r²SCAN+rVV10 predicts that CF3/Rh(111), clean surface (coverage 1.01 × 10¹⁴ cm⁻², molecular state) has a shortest bond from adsorbate C to surface Rh of 2.01 Å and a largest change in C-F bond length on adsorption of 0.044 Å.